At the DFT (r2SCAN) level, an O atom (bonded to 1 Ga and 2 Zn; 3.13 Å from the defect) at interstitial H (charge -1; as H on metal; nearest metals Zn at 1.6 Å, Zn at 1.8 Å, Zn at 3.3 Å, Ga at 3.4 Å and Ga at 3.7 Å) in reduced-density amorphous InGaZnO4 (ρ = 5.24 g cm⁻³) (remark: not checked against measurements; a learned potential made the glass; usually not the lowest form at this charge; without the cell's charged background, about 0.2 eV higher per unit of positive charge; with the core hole its sign may differ) shows an initial-state O 1s binding energy relative to the average for oxygen in the defect-free film of -0.58 eV and an O 1s binding energy shift in the initial-state approximation, relative to the same atom without the defect of -0.21 eV. At the DFT-PBEsol level, wurtzite-structure GaN with 8.33% of its cation sites occupied by Sc ((0001) film at -1% biaxial strain, one quasi-random Ga44Sc4N48 cell, uniform polarization reversal through the layered hexagonal structure) shows a P_s along c (ΔP/2) of 134.3 μC/cm². At the LC-ωPBE-D3(BJ)/SMD//B3LYP-D4 level, OH⁻-mediated Si–O bond scission in the SiO2 model cluster Si(OH)2F-OSiH3 in water (2 further explicit waters, etchant at 1 mol/L, associative path) (remark: this method missed its lab check) shows a Gibbs free energy of activation ΔG‡ at 25 °C for the greatest climb from the reactants or any previously reached minimum of 58.2 kJ mol⁻¹ and a log10 of the Eyring rate constant per bond (s⁻¹) at 25 °C and 1 M etchant of 2.6. According to harmonic transition-state theory on RPBE//rev-vdW-DF2, *CH3N(CH)CH2 → *CH3N(C)CH2 + *H over Mo(110) has a log10(k_1/s⁻¹), forward step, T = 200 °C of 8.4, a log10(k_1/s⁻¹), forward step, T = 300 °C of 9.2, a log10(k_1/s⁻¹), forward step, T = 400 °C of 9.8 and a log10(k_rev/s⁻¹) at 300 °C, per site at unit coverages of 5.4.